1. amorphous SiO₂ with a surface OH density of 4.1 nm⁻², Si atom (in H2ISi; bonded to 2 H and I, and to O of the surface) of the adsorbed product of the step O-H* + SiH2I2 → O-SiH2I* + HI, coverage 0.69 per nm²: HSE06 ΔSCF on r2SCAN+rVV10 geometries (remark: not checked against measurements; one small patch, and a learned potential made the glass; the surface is metastable, as it has a lower form; the product may have lower forms) EB(Si 2p3/2) − EB(Si 2p3/2, Si bonded to 2 H and 2 I in SiH₂I₂ gas) -0.05 eV
2. amorphous InGaZnO4 of low density (4.75 g/cm³), O atom (bonded to 1 In, 1 Ga and 1 Zn; 3.70 Å from the defect) at an O vacancy holding two H (charge +2; as one H on metal and a hydroxyl; the missing O was bonded to 2 In and 1 Ga; nearest metals Ga at 1.7 Å, In at 2.0 Å, In at 2.4 Å, Ga at 3.3 Å and Zn at 3.8 Å): HSE06 on r2SCAN geometries (remark: such values missed their lab check; a learned potential made the glass) ¹⁷O quadrupole coupling constant (C_Q) 5.97 MHz
3. OH-terminated amorphous HfO₂ (6.7 OH nm⁻²), reaction O-H* + Hf(MeCp)2Me2 → O-Hf(MeCp)Me2* + MeCpH (Hf(MeCp)2Me2 = dimethylbis(methylcyclopentadienyl)hafnium) at a full inhibitor layer of acetic acid (bound by AcOH + OH* → C2H3O2* + H2O; 6.7 per nm²), less one molecule per cell,, 1.19 nm² cell, gas at 10 Pa: transition-state theory on r2SCAN+rVV10 (remark: not checked against measurements; a higher saddle may lie on the way; a surface atom is drawn up, over an unknown barrier; from a constrained structure, not a true saddle; one patch of a glass that a learned potential made; the true top may be higher; with estimated vibrations) log10(ν / s⁻¹) of the reaction out of the adsorbed state at 250 °C 11.9, lg(k/s⁻¹) for the reaction starting from the adsorbed state, 250 °C -10.2
4. the reaction Ru(cymene)(chd)* → Ru(cyclo[C(C(CH3)2)CHCHC(CH3)CHCH])(chd)* + H* on Ru(0001) precovered with 10.1 H per nm², 1.59 nm² cell, chd: 1,3-cyclohexadiene, cymene: p-cymene: r2SCAN+rVV10//rev-vdW-DF2 (remark: the same calculation in rev-vdW-DF2 missed its lab check on clean surfaces' barriers; the search may have missed a lower arrangement of the layer; any barrier to entering the layer is left out) apparent activation energy relative to the gas-phase reactant -1.57 eV
5. layer of atomic F on the stepped Mo(321) surface, 5.4 F atoms/nm²: BEEF-vdW on rescaled rev-vdW-DF2 geometries (remark: the same calculation in rev-vdW-DF2 missed its lab check on pure metals) mean adsorption energy per F atom (F taken from gaseous HF minus ½ H2, negative if exothermic) -1.86 eV